With HSE06, we obtain for Sn4GeSi3 (space group R3m) (+2.25% shear strain between [1-100] and [0001]) an elastic strain energy of 1.428 meV/atom and a shear stress of 0.738 GPa.
With PET-OMat-S (machine-learned potential), we obtain for Ge1 N8 Si5 (space group #216) (+1.6% uniaxial strain along [111], other dimensions held) an elastic strain energy of 4.476 meV/atom and a uniaxial stress (+ tensile, − compressive) of 10.30 GPa.
With AM05, we obtain for B3 N2 P1 (space group #119) (+3% uniaxial strain along [100]) an elastic strain energy of 11.37 meV/atom and a uniaxial stress (+ tensile, − compressive) of 15.70 GPa.
Calculations on K1 O3 Ta1 (space group #221) (+1.2% shear strain between [001] and [110]) with PET-OMat-S (machine-learned potential) yield an elastic strain energy of 0.590 meV/atom and a shear stress of 1.186 GPa.
With PET-OMat-S (machine-learned potential), we obtain for RbScTe2 (space group R-3m) (-0.5% uniaxial strain along [1-100]) an elastic strain energy of 0.121 meV/atom and a uniaxial stress (+ tensile, − compressive) of -0.216 GPa.
With MACE-MPA-0 (machine-learned potential), we obtain for MgCdZn2O4 (space group I-4m2) (+3% biaxial strain in the (001) plane, other dimensions held) an elastic strain energy of 17.18 meV/atom and a mean in-plane stress (negative in compression) of 7.694 GPa.
Calculations on Pd5 Ti3 (space group #123) (+1.6% biaxial strain in the (110) plane, other dimensions held) with MEAM (force field) yield an elastic strain energy of 9.086 meV/atom and a mean in-plane stress (negative in compression) of 5.706 GPa.
With r2SCAN, we obtain for O7 Si2 Sr1 Zr1 (space group #5) (+2% biaxial strain in the (001) plane) an elastic strain energy of 6.684 meV/atom and a mean in-plane stress (negative in compression) of 4.146 GPa.
With r2SCAN+rVV10, we obtain for S5 Se1 W2 Zr1 (space group #8) (+2.25% biaxial strain in the (001) plane) (remark: doubtful) an elastic strain energy of 7.311 meV/atom.
Calculations on Ca1 K1 O4 Rb1 Sn1 (space group #10) (+3% biaxial strain in the (001) plane, other dimensions held) with r2SCAN yield an elastic strain energy of 18.55 meV/atom and a mean in-plane stress (negative in compression) of 6.043 GPa.
Calculations on Al1 Ir1 Li2 O4 (space group #10) (-2% biaxial strain in the (100) plane) with PBEsol yield an elastic strain energy of 8.940 meV/atom and a mean in-plane stress (negative in compression) of -8.188 GPa.
Calculations on Fe2CoIr6 (space group P-31m) (+4.5% biaxial strain in the (0001) plane, other dimensions held) with PET-OMat-S (machine-learned potential) yield an elastic strain energy of 104.1 meV/atom and a mean in-plane stress (negative in compression) of 24.85 GPa.
With HISS, we obtain for Ca1 Sn2 (space group #164) (+4.5% uniaxial strain along [11-20], other dimensions held) (remark: doubtful) an elastic strain energy of 14.48 meV/atom.
With r2SCAN, we obtain for Cd1 Li2 S1 Se2 Si1 Te1 (space group #8) (+2.4% biaxial strain in the (001) plane) an elastic strain energy of 4.749 meV/atom and a mean in-plane stress (negative in compression) of 1.257 GPa.
Calculations on Ag2 Cd1 S4 Zr1 (space group #121) (-1.5% biaxial strain in the (100) plane, other dimensions held) with PBEsol yield an elastic strain energy of 4.395 meV/atom and a mean in-plane stress (negative in compression) of -2.024 GPa.
With SG4, we obtain for As4 Ga3 In2 Sb1 (space group #160) (-1% biaxial strain in the (0001) plane) an elastic strain energy of 2.063 meV/atom and a mean in-plane stress (negative in compression) of -1.224 GPa.
Calculations on Al3GaP2As2 (space group Amm2) (-0.8% uniaxial strain along [100]) with r2SCAN yield an elastic strain energy of 0.568 meV/atom and a uniaxial stress (+ tensile, − compressive) of -1.055 GPa.
Calculations on Al1 Ga1 N2 (space group #59) (-2% biaxial strain in the (100) plane) with vdW-DF-C09 yield an elastic strain energy of 13.85 meV/atom and a mean in-plane stress (negative in compression) of -12.70 GPa.
Calculations on Ge1 Li2 S2 Se2 Sr1 (space group #5) (+1% biaxial strain in the (001) plane) with PBEsol yield an elastic strain energy of 1.138 meV/atom and a mean in-plane stress (negative in compression) of 0.820 GPa.
With mBEEF, we obtain for MgZnO2 (space group R-3m) (+1.8% shear strain between [0001] and [11-20]) an elastic strain energy of 0.885 meV/atom and a shear stress of 1.639 GPa.
With r2SCAN, we obtain for wurtzite AlAs (space group P63mc) (-3.6% uniaxial strain along [0001]) an elastic strain energy of 14.21 meV/atom and a uniaxial stress (+ tensile, − compressive) of -5.507 GPa.
With r2SCAN, we obtain for CuCdGaS3 (space group Cm) (+3% biaxial strain in the (001) plane) an elastic strain energy of 10.70 meV/atom and a mean in-plane stress (negative in compression) of 2.718 GPa.
With PET-OMat-S (machine-learned potential), we obtain for Au1 Ge1 In2 Sr1 (space group #107) (-0.5% uniaxial strain along [110]) an elastic strain energy of 0.103 meV/atom and a uniaxial stress (+ tensile, − compressive) of -0.293 GPa.
Calculations on Al1 B1 Ga1 In1 P4 (space group #6) (-1.2% uniaxial strain along [001]) with LDA yield an elastic strain energy of 1.293 meV/atom and a uniaxial stress (+ tensile, − compressive) of -1.839 GPa.
With PBEsol, we obtain for As2 B3 Sb1 (space group #44) (+2.4% biaxial strain in the (010) plane) an elastic strain energy of 16.14 meV/atom and a mean in-plane stress (negative in compression) of 6.956 GPa.
Calculations on scheelite-type ScVO₄ (+1.5% biaxial strain in the (001) plane, other dimensions held) with r2SCAN yield an elastic strain energy of 6.374 meV/atom and a mean in-plane stress (negative in compression) of 6.279 GPa.
Calculations on Mg1 S2 Se2 Zn3 (space group #160) (-1% uniaxial strain along [0001]) with BEEF-vdW yield an elastic strain energy of 0.711 meV/atom and a uniaxial stress (+ tensile, − compressive) of -0.922 GPa.
Calculations on Ba1 F6 Sn1 (space group #166) (-1% uniaxial strain along [11-20]) with PBEsol yield an elastic strain energy of 0.290 meV/atom and a uniaxial stress (+ tensile, − compressive) of -0.625 GPa.
Calculations on Au1 In1 Ni1 Sn1 (space group #156) (-0.75% biaxial strain in the (11-20) plane) with r2SCAN (remark: doubtful) yield an elastic strain energy of 0.768 meV/atom.
Calculations on Mo1 N2 (space group #187) (-2% biaxial strain in the (0001) plane) with OFR2 yield an elastic strain energy of 16.45 meV/atom and a mean in-plane stress (negative in compression) of -13.96 GPa.
Calculations on Au2 Br4 Cs1 Rb5 (space group #12) (-0.5% biaxial strain in the (001) plane) with BEEF-vdW yield an elastic strain energy of 0.141 meV/atom and a mean in-plane stress (negative in compression) of -0.074 GPa.
With PBEsol, we obtain for MgCd5S6 (space group Cm) (-2.4% biaxial strain in the (010) plane) an elastic strain energy of 7.630 meV/atom and a mean in-plane stress (negative in compression) of -2.065 GPa.